formula & space group & case & functional & result \\
\hline
Mg2ZnO3 & Immm & +2% biaxial strain in the (010) plane, other dimensions held & PBE & mean distance to the nearest neighbour 2.138 Å; shortest distance from O to its first shell of neighbours 2.137 Å; longest distance from O to its first shell of neighbours 2.215 Å \\
GeCrTe3 & - & sheet, +2.4% biaxial strain in its plane & PBE & mean distance to the nearest neighbour 2.637 Å; height between the outermost atoms 3.364 Å; shortest distance from Ge to its first shell of neighbours 2.415 Å; longest distance from Ge to its first shell of neighbours 2.657 Å \\
Sb2PClI2 & Pmc21 & on the lattice of Sb2AsClI2 & PBE+D3(BJ) & mean distance to the nearest neighbour 2.806 Å; mean distance from the P site to its 3 nearest neighbours 2.616 Å \\
Fe5CoB6 & Amm2 & +3.6% biaxial strain in the (100) plane, other dimensions held & PBE & mean distance to the nearest neighbour 1.995 Å; shortest distance from Fe to its first shell of neighbours 2.168 Å; longest distance from Fe to its first shell of neighbours 2.235 Å \\
ScPb$_{2}$BiO$_{6}$ & Amm2 & on the lattice of ScPb2TaO6 & r2SCAN & mean distance to the nearest neighbour 2.109 Å; mean distance from the Bi site to its 6 nearest neighbours 2.061 Å \\
TaNbC$_{2}$ & P$\bar{6}$m2 & +2.4% biaxial strain in the (11-20) plane, other dimensions held & PBE & mean distance to the nearest neighbour 2.306 Å; shortest distance from C to its first shell of neighbours 2.303 Å; longest distance from C to its first shell of neighbours 2.330 Å \\
ZrSnSe$_{4}$ & C2/m & +2% uniaxial strain along [001], other dimensions held & r²SCAN+D3(BJ) & mean distance to the nearest neighbour 2.693 Å; shortest distance from Se to its first shell of neighbours 2.687 Å; longest distance from Se to its first shell of neighbours 2.787 Å \\
zinc(II) selenide & R3m & +1.5% biaxial strain in the (0001) plane, other dimensions held & PBEsol & mean distance to the nearest neighbour 2.459 Å; shortest distance from Se to its first shell of neighbours 2.456 Å; longest distance from Se to its first shell of neighbours 2.470 Å \\